First-principles data

At the optB88-vdW//rev-vdW-DF2 level, the reaction Ti(CH2)* → Ti* + CH2* on Si-terminated TiSi(210) (axes b < c < a) (remark: this method puts whole depositions too far uphill) shows a reaction energy for separately adsorbed reactants and products of 0.34 eV.